Calculated properties

hydroxylated wurtzite ZnO(0001) with a bridging OH density of 5.6 × 10¹⁴ cm⁻², Al atom (in C4H10AlO; bonded to O and C, and to 2 O of the surface) of the adsorbed product of the step O-H* + AlMe2(OiPr) → O-AlMe(OiPr)* + CH4, surface coverage 0.92 nm⁻² by r²SCAN+rVV10 (remark: the slab has an unscreened polarization field; the product may have lower forms) → bond distance R(Al–O) 1.87 Å, bond distance R(Al–C) 1.96 Å, shortest Al–O bond length to the surface 1.74 Å, d_max(Al–O_surf) 1.78 Å, height along the surface normal, measured from the adsorbate-free slab's topmost heavy atom 1.2 Å